DFT results

HISS gives hydrogen interstitial in low-density a-InGaZnO4 with a density of 5.24 g cm⁻³ (model 7 (168 atoms/cell), Fermi level at E_C, reservoir ½H2) (remark: a learned potential made the glass; the activation energy is too high, to judge by measurements) an E_form,min + E_mig (long-range), charge +1 of 0.68 eV.

HSE predicts that interstitial H in amorphous In-Ga-Zn oxide (In:Ga:Zn = 1:3:6) (154-atom sample no. 6, Fermi level at the conduction band minimum, against ½H2) (remark: a learned potential made the glass; the activation energy is too high, to judge by measurements) has an E_form,min + E_mig (long-range), charge +1 of 0.45 eV.